First-principles data

monoclinic KTa₂S₄ in P2/m | r2SCAN+rVV10 | least plasma energy over polarisations 0.85 eV | share of sunlight that a flat surface absorbs 56 % | plasmonic quality −ε1/ε2 at 633 nm 0.21 | reflectance at 633 nm 44 %
tetragonal WSeBr₄ in I4 | DD-r2SCANH with spin-orbit coupling | excess of the least direct gap over the band gap by DD-r2SCANH 0.11 eV
Rb2Te7 in P4/m | r2SCAN+rVV10 | energy of formation -0.37 eV per atom
tetragonal Ba₃SrB₈S₁₆ in P422 | r2SCAN | volume 21.0 Å³ per atom
monoclinic Ti₂O₃(CNO)₂ in C2/m | r2SCAN, of the electrons alone, at long wavelengths | birefringence 0.386 | refractive index 2.192
orthorhombic K₂PdS₂ in Immm | HSE06 | energy of formation -1.04 eV per atom
LiNbO3-type ZnTiO₃ in R3c | GW (G₀W₀@r2SCAN) | theoretical band gap 4.88 eV [experimental value: ZnTiO3 (R-3): band gap = 3.1 eV]
TaRuSi in Pnma | r2SCAN, for the best-conducting or the mean polarisation (remark: above a zero of ε1 at 0.84 eV that is too damped to count) | energy of the lowest plasmon for the best-conducting or the mean polarisation 23.38 eV
colquiriite-type LiCaGaF₆, temperature: 300 | Boltzmann equation in PET-MAD, on a structure that the potential relaxed and DFT didn't | share of the lattice thermal conductivity that is tunnelling between modes at 300 K by the Boltzmann equation in a learned potential 15 % | share of the heat-carrying phonons' scattering that is by four-phonon collisions at 300 K by the Boltzmann equation in a learned potential 8 % | free path beyond which half of the heat is carried at 300 K by the Boltzmann equation in a learned potential 19.5 nm
hexagonal SrCuSb in P6₃/mmc | r2SCAN+rVV10 | density 5.88 g/cm³ | energy above competing phases -56 meV/atom | cohesive energy 3.79 eV/atom
cubic RbIrPbH₆ in F4̄3m | PBEsol | theoretical least direct gap 2.09 eV
Ba2Pt9B6 in P6/mmm | r2SCAN | energy of formation -0.49 eV per atom
tetragonal PbF₄ in I4₁/amd | r2SCAN+rVV10 | shear modulus 31.4 GPa | Young's modulus 81.6 GPa
tetragonal Cu₂WSe₄ in I4̄2m | HSE06+D3 | net moment 0.00 μB per atom
orthorhombic CaAl₂B₆ in Pbam | r2SCAN | energy of formation -0.25 eV per atom
ZrCoGeH in P4/nmm | anisotropic Eliashberg theory in PBEsol | superconducting temperature by anisotropic Eliashberg theory 0.2 K